Simulation summary

β-SrSi2 in I41/amd, neutral O interstitial, 30-atom cell, Sr-rich by r²SCAN+rVV10 (remark: doubtful: it includes the strain energy of another functional's geometry) -> formation energy -3.5 eV
ordered Si0.5Ge0.5 in #40, neutral silicon vacancy (next to 1 Ge and 3 Si), 32-atom simulation cell, Ge-rich chemical potentials by PET-MAD-S 1.6 (machine-learned potential) (remark: doubtful: a label or description may not fit the structure that was computed) -> formation energy 2.8 eV
AlLa2O6Sc in #148, neutral scandium antisite on the lanthanum site, supercell size: 30 atoms, reference: pure elements by r2SCAN (remark: doubtful: it includes the strain energy of another functional's geometry) -> formation energy 1.3 eV
ordered Hf0.75Ti0.25O2 in #121, neutral oxygen vacancy (4-fold site), supercell size: 24 atoms, reference: pure elements by r2SCAN (remark: doubtful: it includes the strain energy of another functional's geometry) -> formation energy 6.0 eV